DFT results

Within r²SCAN, TiHf5S6 (space group P-62m) (-1% (0001) biaxial strain) (remark: without LO-TO splitting) is found to have a highest phonon wavenumber at q = 0 (without LO–TO splitting) of 366 cm⁻¹. Within GGA-PBEsol, Na2RbH3 (space group Immm) (at the lattice parameters of CsNa2H3) (remark: without LO-TO splitting) is found to have a highest phonon wavenumber at q = 0 (without LO–TO splitting) of 902 cm⁻¹. Within PET-MAD-S 1.6 (machine-learned potential), TaRu5Si4 (space group P4/mmm) (at 4 GPa) (remark: without LO-TO splitting) is found to have a highest phonon wavenumber at q = 0 (without LO–TO splitting) of 444 cm⁻¹. Within HSE06, titanium arsenide (space group P-6m2) (remark: without LO-TO splitting) is found to have a highest phonon wavenumber at q = 0 (without LO–TO splitting) of 259 cm⁻¹. Rh3Ta (space group P6_3/mmc) (at the lattice parameters of WRh3) was studied in GGA-PBEsol (remark: without LO-TO splitting), where its highest phonon wavenumber at q = 0 (without LO–TO splitting) equals 276 cm⁻¹. Within PET-OMat-S (machine-learned potential), InB3P2Sb2 (space group P-4m2) (remark: without LO-TO splitting) is found to have a highest phonon wavenumber at q = 0 (without LO–TO splitting) of 619 cm⁻¹. InB2N3 (space group P3m1) was studied in r²SCAN (remark: without LO-TO splitting), where its highest phonon wavenumber at q = 0 (without LO–TO splitting) equals 1289 cm⁻¹. Within GGA-PBEsol, Hg4STe3 (space group Cm) (remark: without LO-TO splitting) is found to have a highest phonon wavenumber at q = 0 (without LO–TO splitting) of 244 cm⁻¹.